Compound; Case; Functional; Remark; log k (base 10, s⁻¹) relative to the beginning of the reaction pathway, T = 100 °C; log k (base 10, s⁻¹) relative to the beginning of the reaction pathway, T = 200 °C; log k (base 10, s⁻¹) relative to the beginning of the reaction pathway, T = 300 °C; log k (base 10, s⁻¹) relative to the beginning of the reaction pathway, T = 400 °C
low-cristobalite SiO2(101) with 4.9 single silanol groups per square nanometre; "reaction O-GaEt2* + O3 → O-GaEt(OOOEt)* (oxidant's insertion; following O-H* + GaEt3 → O-GaEt2* + C2H6; the grafted Ga is bonded to one O and one OH of the surface), 1.63 nm² cell"; transition-state theory on r²SCAN+rVV10; "not checked against measurements; a barrierless path may exist; a higher saddle may lie on the way; one determinant describes ozone poorly; the saddle covers only a later part of the step"; 11.6; 11.7; 11.7; 11.8